Computed values

## Sn$_4$Zn$_4$S$_7$Se [P3m1]
r2SCAN+rVV10 results
crystal density: 4.181 g cm⁻³
⟨d$_{NN}$⟩: 2.454 Å
a: 3.791 Å
c lattice constant: 33.18 Å
average Sn-site bond length (3 nearest neighbors): 2.638 Å

## Cu$_2$ZnPbS$_2$Se$_2$ [Fmm2]
PET-MAD-S 1.6 (machine-learned potential) results
wavenumber of the lowest-lying optical phonon at the Brillouin zone centre (negative if imaginary): 62.55 1/cm

## HgSnBi2 [Pm-3m]
r2SCAN meta-GGA results
calculated bandgap energy: 0.00 eV

## Te [Pm$\bar{3}$m]
r2SCAN meta-GGA results
calculated bandgap energy: 0.00 eV
lab value: Te (P3121): band gap = 0.34 eV (crystalline Te)

## TiWO$_5$ [C2/c]
HSE06 hybrid DFT results
calculated bandgap energy: 3.37 eV

## Si$_2$C$_3$ [Imma]
optB88-vdW results
remark: doubtful: it includes the strain energy of another functional's geometry
enthalpy of formation: 0.54 eV/atom

## MgZn6S6Se [R3m], -2% biaxial strain in the (0001) plane
GGA-PBEsol results
conduction-band effective mass: 0.17 m0

## Tl$_2$BaCd$_2$Se$_4$ [C2/m]
GGA-PBEsol results
Debye temperature from elastic wave velocities: 106.7 K

## L12 VPd$_3$, +1% biaxial strain in the (001) plane
r2SCAN-L results
net magnetic moment μ: 0.35 μB/atom

## C$_5$H$_7$N$_{11}$O$_6$ [P$\bar{1}$], at 4 GPa
DD-r2SCANH results
calculated lowest direct band-gap energy E$_{dir}$: 4.059 eV

## SrMnRhAs$_2$ [F222]
r2SCAN meta-GGA results
net magnetic moment μ: 0.00 μB/atom

## In$_3$S$_4$ [Cmmm]
N12-SX results
calculated bandgap energy: 0.00 eV

## YbNi2As2 [I4/mmm], -1% biaxial strain in the (100) plane
r2SCAN meta-GGA results
remark: doubtful: the average over energy may be far from the value at the Fermi level itself, and can even change the other way
electronic density of states near the Fermi level (within about 0.2 eV): 0.847 states/eV per atom

## C$_8$H$_8$I$_4$ [P2$_1$/c], +1% uniaxial strain along [010]
r2SCAN meta-GGA results
conduction-band effective mass: 1.77 m0

## Zn6STe5 [P3m1], +3% biaxial strain in the (10-10) plane
PET-OMat-S (machine-learned potential) results
cell volume per atom: 29.1 Å³ per atom

## Ti3MoCu2 [P-3m1]
MS-PBEl results
electronic density of states near the Fermi level (within about 0.2 eV): 1.065 states/eV per atom

## TiVGe4 [F222], +1.6% biaxial strain in the (001) plane
GGA-PBEsol results
cell volume per atom: 15.2 Å³ per atom

## TiZrVS$_6$ [P3m1]
HSE06 hybrid DFT results
net magnetic moment μ: 0.11 μB/atom

## ZrPd$_8$ [I4/mmm]
r2SCAN meta-GGA results
second-order elastic constant C$_{33}$: 222.7 GPa
second-order elastic constant C$_{44}$: 87.78 GPa
VRH Poisson's ratio: 0.355
v$_L$ (polycrystal): 4.797 km s⁻¹
polycrystalline shear wave velocity: 2.277 km s⁻¹
Debye temperature from elastic wave velocities: 306.4 K

## MgSn$_5$Se$_6$ [C2/m]
MACE-MPA-0 (machine-learned potential) results
polycrystalline shear modulus in the Voigt-Reuss-Hill approximation: 18.41 GPa
isotropic Young's modulus in the Voigt–Reuss–Hill (VRH) scheme: 48.51 GPa
VRH Poisson's ratio: 0.318
v$_L$ (polycrystal): 3.497 km s⁻¹
polycrystalline shear wave velocity: 1.808 km s⁻¹
Debye temperature from elastic wave velocities: 201.3 K

## Fe$_4$Pd$_4$Pt$_5$ [I4/m]
r2SCAN meta-GGA results
net magnetic moment μ: 1.31 μB/atom

## BaP$_2$O$_4$H$_4$ [Ccce], +1% uniaxial strain along [001]
r2SCAN+D3(BJ) results
conduction-band effective mass: 0.72 m0

## Hf$_3$Fe$_4$Al [R$\bar{3}$m]
r2SCAN meta-GGA results
bulk modulus B$_0$: 186 GPa

## SnMn$_3$STe$_3$ [P3m1]
SevenNet-l3i5 (machine-learned potential) results
remark: without LO-TO splitting
ω$_{max}$(Γ): 255 1/cm